Calculated properties

densified a-SiO₂, one Cl2 molecule, at one cell's lowest site, centred 2.75 Å from the nearest atom of the undisturbed glass, closest contact Cl to O 2.80 Å
functional: r²SCAN+rVV10
remark: not checked against measurements; the glass is a bond-switching model; for the intact gas, which may also react with the glass
solution energy (from the free gas, negative if bound): -0.11 eV
zero-point correction to the solution energy: 0.04 eV

layered hexagonal (held flat) Al0.75Sc0.25N with B on 8.33% of the cation sites, clamped to the wurtzite phase's (0001) plane at -1% biaxial strain, one quasi-random Al32Sc12B4N48 cell
functional: r2SCAN
remark: not checked against measurements
energy relative to the wurtzite film: 254.6 meV per formula unit

3-layer stack of BN in Ab Bc Cb stacking, sites lettered from the bottom, anions in capitals
functional: r²SCAN+rVV10
remark: not checked against measurements
interlayer binding energy (per interface): 20.64 meV/Å²
electrostatic potential step (vacuum above minus below): 119.3 mV
out-of-plane 2D polarization (positive upward): 1.056 pC/m

encounter complex of NbCl₅ and (CH₃)₃CNH₂ in the gas-phase protolysis yielding Nb((CH₃)₃CNH)Cl₄ and HCl, singlet
functional: PBE0-D3(BJ)//ωB97X-D3(BJ)
remark: not checked against measurements
enthalpy at 298 K relative to the separated reactants: -114.2 kJ/mol

surface reaction CHNH_ads → HCN_ads + H_ads on IrAl(110), Al/Ir termination
functional: optB88-vdW//rev-vdW-DF2
remark: not checked against measurements
reaction energy (each species adsorbed separately): 0.33 eV

clean Si(100) (p(2×2), buckled dimers), one impact of a neutral 5 eV F atom, incident along the normal, on a line that passes 1.79 Å from Si at the top and 0.84 Å from Si 1.4 Å below the top, slab at 0 K
functional: RPBE on r²SCAN geometries
remark: not checked against measurements; one trajectory, not a mean
lasting energy change (of the relaxed slab holding the F and whatever left it, at rest, over the untouched slab and the free projectile): -0.44 eV

amorphous In-Zn oxide (In:Zn = 1:2), O atom (bonded to 2 In and 2 Zn; 4.00 Å from the defect) at interstitial H (charge -1; as H on metal; nearest metals In at 1.9 Å, In at 1.9 Å, In at 3.1 Å, Zn at 3.1 Å and Zn at 3.2 Å)
functional: r2SCAN
remark: such values missed their lab check; a learned potential made the glass; usually not the lowest form at this charge
quadrupole coupling C_Q of ¹⁷O: -1.37 MHz
field-gradient asymmetry η: 0.41

4H-silicon carbide, pair made of a hydrogen interstitial defect and a vanadium-for-silicon substitution, 4H polytype, charge 0, Cs symmetry, local vibrational mode: the 3rd highest of 3, in a phonon gap
functional: PBEsol at r²SCAN's lattice
remark: its lab check passed, but had no case like this
harmonic wavenumber: 643 cm-1

monoclinic IGZO (InGaZnO₄) [P2/m, monoclinic], pair made of an indium-site vacancy and a hafnium-for-indium substitution, Ga and Zn ordered in rows, charge -2, on the In site with 6 O at 2.15 to 2.21 Å and the In site with 6 O at 2.17 to 2.23 Å, atom: O with 1 Zn at 1.88 Å and 2 In at 2.06 Å, 2.4 Å from the defect
functional: r2SCAN
Bader charge of O (ground state): -1.26 e
change in the Bader charge of O (from the perfect crystal): 0.02 e

cubic LiNi₂Si [Fm3̄m, cubic], r2SCAN structure
functional: HSE06 + Boltzmann transport with a constant mean free path
remark: the same calculation in r2SCAN missed its lab check
apparent carrier density from the size of the mean Hall coefficient at 295 K: 53.5 ×10²² cm⁻³
Hall mobility at 295 K per nm of mean free path: 0.184 cm²/(V s)

gas-phase dissociative ionization e⁻ + Mo(C2Me2)(CO)4 → Mo(CO)4 + MeC≡CMe⁺ + 2 e⁻, C2Me2: 2-butyne
functional: ωB97M-V//ωB97X-D3(BJ)
remark: not checked against measurements
thermochemical threshold energy at 0 K: 10.97 eV

initially bare C-type (bixbyite) In₂O₃(111) after 2-for-1 substitution of F for O at 1.7 O sites per square nanometer, removal of one surface atom as InF3(g), 1.78 nm² cell
functional: HSE06//r²SCAN+rVV10
remark: not checked against measurements; an upper bound
removal energy (at the easiest site found, with any ligands taken from the surface): 6.20 eV

single O vacancy in the near-interface region of an amorphous Al₂O₃/(2̄01)-oriented β-Ga₂O₃ structure, 1.1 Å into the amorphous Al2O3 from interface 1, total charge 0, reaction: the O vacancy + H2 → 2 H on its cations
functional: r²SCAN + transition-state theory with a kT/h prefactor
remark: one path at one site in one model; not checked against measurements
log10 of the zero-point-corrected forward rate per second (at 125 °C): 8.9
log10 of the zero-point-corrected forward rate per second (at 400 °C): 10.8
log10 of the zero-point-corrected reverse rate per second (at 125 °C): -19.8
log10 of the zero-point-corrected reverse rate per second (at 400 °C): -6.2

I-covered NbSi₂(101̄2) surface with Si termination (atomic I adlayer), 1.53 nm² cell
functional: r²SCAN+rVV10//rev-vdW-DF2
remark: not checked against measurements
mean formation energy per adsorbate (0.7 per nm², against I2(g)): -1.84 eV
mean formation energy per adsorbate (2.6 per nm², against I2(g)): -1.87 eV
mean formation energy per adsorbate (3.9 per nm², against I2(g)): -1.79 eV
mean formation energy per adsorbate (5.2 per nm², against I2(g)): -1.76 eV

chlorine-passivated germanium (111) surface, reaction PH3(g) + Cl* → PH2* + HCl(g) (exchange with a surface group; the two bonds swap partners) at a surface Ge atom, 1.25 nm² cell
functional: r²SCAN+rVV10
length of the new P-Ge bond in the product: 2.33 Å

amorphous In-Ga oxide (In:Ga = 1:2), O atom (bonded to 1 In and 2 Ga; 3.27 Å from the defect) at interstitial H (charge +1; as a hydroxyl; nearest metals Ga at 2.5 Å, Ga at 2.5 Å, Ga at 2.7 Å, Ga at 3.3 Å and Ga at 3.5 Å)
functional: HSE06 on r²SCAN geometries
remark: such values missed their lab check; a learned potential made the glass
quadrupole coupling C_Q of ¹⁷O: 5.21 MHz

polar orthorhombic (Pca21) Hf0.5Zr0.5O2 with Al on 6.25% of the cation sites and W on 3.12% of the cation sites, stress-free, one quasi-random Zr15Hf14Al2WO64 cell
functional: PBEsol
remark: not checked against measurements
mean optical permittivity: 5.33

the gas-phase dissociative ionization e⁻ + GaMe2F → GaMe2 + F⁺ + 2 e⁻
functional: B2GP-PLYP-D3(BJ)//ωB97X-D3(BJ)
remark: not checked against measurements
thermochemical threshold energy at 0 K: 23.20 eV

bare Pt(111) surface, reaction aniline → NHPh* + H* (by N-H scission), 1.07 nm² cell
functional: r²SCAN+rVV10
remark: this method missed its lab check on barriers; its electronic state is in doubt
activation barrier (from the adsorbed state): 1.08 eV
transition-state energy (relative to the separated reactants): -1.59 eV

wurtzite AlN with In on 16.7% of the cation sites, (0001) film at -1% biaxial strain, one quasi-random Al40In8N48 cell, lowest unconstrained path found for polarization reversal in 48 formula units
functional: PBEsol
remark: not checked against measurements
switching barrier: 98.9 meV per formula unit

wurtzite GaN [P63mc], Pt migration by the interstitial mechanism, path: the lowest for long-range travel within one plane, charge 0
functional: HSE06
remark: not checked against measurements
migration barrier: 1.15 eV
migration volume (positive if pressure raises the barrier): 0.9 Å³
slope of the migration barrier with tensile biaxial strain in the (001) plane: -50 meV/%
slope of the migration barrier with tensile strain under uniaxial stress along [100] (minimum over orientations): -61 meV/%
slope of the migration barrier with tensile strain under uniaxial stress along [100] (maximum over orientations): 71 meV/%

titanium at the Σ3 (111) coherent twin boundary with a [11̄0] tilt axis in fcc copper, 1.51 solute atoms per nm²
functional: r2SCAN
remark: this method missed its lab check; the solute's site lies off the boundary plane
segregation energy from its most stable site in bulk Cu (negative if bound) (most stable site): 0.01 eV

TiN(100) (clean surface), reaction MoF6 → MoF5* + F*, 1.16 nm² cell, gas at 10 Pa
functional: transition-state theory on r²SCAN+rVV10
remark: this method missed its lab check on sticking probabilities; a structure isn't fully relaxed; the path was followed in a higher electronic state
Arrhenius activation energy of the reaction from the adsorbed state (250 °C): 0.37 eV
log10 of the prefactor of the reaction from the adsorbed state in s⁻¹ (250 °C): 13.3
log10 of the rate constant of the reaction from the adsorbed state in s⁻¹ (250 °C): 9.7
log10 of the reverse rate constant in s⁻¹ (250 °C): -12.1
log10 of the reaction probability per collision (250 °C): 0.0

the reaction Ru(dmbd)(CO)3* → Ru(CO)3* + dmbd* on Ru(0001) precovered with 7.5 H per nm², 1.59 nm² cell, dmbd: 2,3-dimethylbutadiene
functional: optB88-vdW//rev-vdW-DF2
remark: the same calculation in rev-vdW-DF2 missed its lab check on clean surfaces' barriers; the clean surface's value is doubtful; DFT didn't follow the whole path
energy of the transition state less that on the clean surface, both relative to the gas: 0.35 eV